At the r2SCAN+rVV10 level, a neutral S atom on C's site in H-covered diamond(110) (1.07 nm² cell) (remark: this method missed its lab check; a carrier lies partly on the slab's underside; its electronic state is in doubt; the reference's carrier lies at the surface, so it depends on that one's depth) shows an E_seg from atomic layer 5 to the outermost atomic layer (negative if favourable) of -6.02 eV, a segregation energy from the fifth to the third atomic layer (negative if favorable) of -0.47 eV and an E_seg, L5 → L4 (negative if favorable) of -0.08 eV.